Computed values

| formula | space group | case | theory | magnetic moment of Sn (in the lowest state) [μB] | relaxation volume (in the lowest state) [Å³] | shortest Sn-Ta distance (in the lowest state) [Å] | shortest Sn-Al distance (in the lowest state) [Å] |
|---|---|---|---|---|---|---|---|
| Ta2AlC | P63/mmc | interstitial tin (Sn_i) diffusion | r2SCAN | 0 | 17.1 | 2.86 | 3.10 |